{"compound": "Ag1 S2 Ta1", "space_group": "P6₃/mmc, no. 194", "method": "r2SCAN+rVV10", "formation enthalpy [eV atom⁻¹]": -0.90}